According to r2SCAN+SOC, Sr2Fe2OS2Cl2 (I4/mmm, No. 139) (-1% strain applied along the [001] axis) has a theoretical band gap of 0.00 eV.
At the SevenNet-l3i5 (machine-learned potential) level, Li4AgAu3S4 (C2/m) (remark: without LO-TO splitting) shows a top optical phonon of 374 cm⁻¹.